Calculated properties

1. SrPdAg4 in F-43m: DFT-PBEsol bulk modulus 87 GPa
2. AuAg<sub>2</sub>Zn in I4/mmm: DFT-PBEsol bulk modulus 130 GPa
3. YScCuAg in F-43m: PET-OMat-S (machine-learned potential) bulk modulus 72 GPa
4. LiAuP<sub>2</sub> in Cm: DFT-PBEsol bulk modulus 36 GPa
5. AuRhO<sub>2</sub> in P6<sub>3</sub>/mmc: MACE-MPA-0 (machine-learned potential) bulk modulus 141 GPa
6. AlIn<sub>2</sub>GaTe<sub>2</sub>SeS in Cm: HSE06+D3(BJ) bulk modulus 30 GPa
7. Ba2LaAsO6 in Fm-3m: PET-OMat-S (machine-learned potential) bulk modulus 125 GPa
8. La<sub>3</sub>Si<sub>2</sub>N<sub>3</sub>O<sub>4</sub> in I-4m2: DFT-PBEsol bulk modulus 196 GPa